DFT results

Crystal & Symmetry & Method & Result \\
\hline
BaBSe$_3$ & P1 & AM05 & hole mass (harmonic mean over directions) 2.121 m_e \\
NaLaTi2O6 & C2/m & DFT-PBEsol & hole mass (harmonic mean over directions) 2.299 m_e; shear modulus (Hill average) 36.33 GPa; Young's modulus (Hill average) 92.88 GPa; Poisson's ratio (Hill average) 0.278; longitudinal speed of sound in a polycrystal 5.633 km/s \\
Li$_3$CuAg$_2$At$_6$ & P31m & DFT-PBEsol & hole mass (harmonic mean over directions) 0.343 m_e \\
AgHgPS$_4$ & Pc & rMS-RPBEl & hole mass (harmonic mean over directions) 0.887 m_e \\